First-principles data

We ran r2SCAN meta-GGA on TaRh3Ge3 (P1) and found that its decomposition energy ΔE$_d$ (compound minus competing phases) is 73 meV per atom.

When MnRu$_2$Se$_5$ (#4) is calculated with r²SCAN+rVV10, the crystal density is 7.16 g/cm3, the decomposition energy ΔE$_d$ (compound minus competing phases) is 50 meV per atom and the E$_{coh}$ is 4.39 eV/atom.

When the (21-31) surface of Zr6MnRu3Al2O2 (R-3m) is calculated with r2SCAN meta-GGA, the γ$_{surf}$ is 2.04 J m-2.

We ran r2SCAN meta-GGA on Zn$_2$InN (#11) and found that its heat of formation is 0.03 eV/atom.

When RbMnP (#129) is calculated with r²SCAN+rVV10, the G-modulus is 21 GPa and the E is 51 GPa.

When Cr$_4$NbW$_2$O$_{14}$ (#102) (transition: Néel) is calculated with r²SCAN+U fit to orders, Monte Carlo, the T_N (fit to magnetic configurations) is 82 K.

We ran r2SCAN meta-GGA on FeCoIrPt (#123) and found that its magnetization M is 0.00 μB/atom.

We ran r2SCAN meta-GGA on Sr2Mo2N5 (Pmm2) and found that its cell volume per atom is 15.4 Å³/atom.